DFT results

- Cu5Mo2Rh (Amm2): r2SCAN+SOC density of states N(E) averaged over approximately EF ± 0.4 eV 0.778 states/eV per atom
- HfTiRhAu3 (P4mm), 2 + 2 superlattice: rMS-RPBEl density of states N(E) averaged over approximately EF ± 0.4 eV 0.515 states/eV per atom
- Ti6WIr5 (Cmmm): HSE06 density of states N(E) averaged over approximately EF ± 0.4 eV 0.545 states/eV per atom
- AlAu2BaGa (Pmm2), (1+1) SL: GGA-PBEsol (remark: doubtful: differences from other cells or methods may come from unequal k-meshes, smearings or other settings) density of states N(E) averaged over approximately EF ± 0.4 eV 0.549 states/eV per atom
- Cu3Au-type Cu3Pt: GGA-PBEsol density of states N(E) averaged over approximately EF ± 0.4 eV 0.489 states/eV per atom
- NaTiS2 (P-3m1): HISS density of states N(E) averaged over approximately EF ± 0.4 eV 0.426 states/eV per atom
- CdMg4Ti2Zn (P4/mmm), (2+2) SL: GGA-PBEsol density of states N(E) averaged over approximately EF ± 0.4 eV 0.874 states/eV per atom
- AgInPt2 (P4/mmm): SCAN density of states N(E) averaged over approximately EF ± 0.4 eV 0.267 states/eV per atom
- HfNTi2 (Cmc21): r²SCAN density of states N(E) averaged over approximately EF ± 0.4 eV 0.672 states/eV per atom
- MnZnZr2 (P4/mmm): LDA density of states N(E) averaged over approximately EF ± 0.4 eV 0.808 states/eV per atom
- HfTiCo2B6 (C2/m), 2 + 2 superlattice: HSE06 density of states N(E) averaged over approximately EF ± 0.4 eV 0.131 states/eV per atom
- Ti4Sn2CP (P-3m1), 1 + 1 superlattice: LDA density of states N(E) averaged over approximately EF ± 0.4 eV 0.611 states/eV per atom